{"compound": "Ge(100)-2×1 covered by SH and H (one each per dimer), same-side SH arrangement along the dimer row", "system": "reaction S-H* + InMe3 → S-InMe2* + CH4 (first ligand exchange), slab model with a 1.28 nm² lateral cell", "method": "transition-state theory on ωB97M-V//r²SCAN+rVV10", "remark": "r2SCAN+rVV10 missed its lab check on barriers", "log10(rate/s⁻¹) per free site from the gas at 1 Torr, 100 °C": -2.0, "log10(rate/s⁻¹) per free site from the gas at 1 Torr, 200 °C": -1.7, "log10(rate/s⁻¹) per free site from the gas at 1 Torr, 300 °C": -1.5, "log10(rate/s⁻¹) per free site from the gas at 1 Torr, 400 °C": -1.3, "log10 of the rate constant in s⁻¹ from the adsorbed state at 100 °C": 1.8, "log10 of the rate constant in s⁻¹ from the adsorbed state at 200 °C": 4.1}
{"compound": "low-cristobalite SiO2(101) carrying 4.9 single silanol (≡Si–OH) sites per nm²", "system": "etch step (*CH2)(*O)2SiF + H(g) → (*CH2)(*O)SiHF + *O• (H• breaking the Si-O back bond, from the Si side; CH2 in place of one of the site's O neighbours), simulation box with 1.63 nm² in-plane area", "method": "transition-state theory on RPBE//r²SCAN+rVV10", "remark": "r2SCAN+rVV10 missed its lab check on barriers; a lower path may exist; semilocal DFT tends to lower or remove radicals' barriers; the saddle may be that of another motion", "log10(r/s⁻¹) for barrier crossing per vacant site from the gas at 1 Torr and 25 °C": -28.1, "log10(r/s⁻¹) for barrier crossing per vacant site from the gas at 1 Torr and 250 °C": -13.9, "log10(r/s⁻¹) for barrier crossing per vacant site from the gas at 1 Torr and 600 °C": -6.4}
{"compound": "H-covered Si(001)-(2×1) with rebonded SB step edges, apart from the reacting sites", "system": "reaction SbH3(g) → SbH2* + H* (dissociative adsorption) at the two atoms of the upper terrace's last dimer (bare Si and bare Si), slab model with a 4.73 nm² lateral cell", "method": "transition-state theory on HSE06-D3(BJ)//r²SCAN+rVV10 with a CCSD(T) cluster correction", "remark": "r2SCAN+rVV10 missed its lab check on barriers; a barrierless path may exist; a lower path may exist", "log10(rate/s⁻¹) per free site from the gas at 1 Torr, 400 °C": 2.6, "log10(rate/s⁻¹) per free site from the gas at 1 Torr, 600 °C": 2.6, "log10(rate/s⁻¹) per free site from the gas at 1 Torr, 800 °C": 2.7, "log10(rate/s⁻¹) per free site from the gas at 1 Torr, 1000 °C": 2.8, "log10 of the rate constant in s⁻¹ from the adsorbed state at 400 °C": 11.5}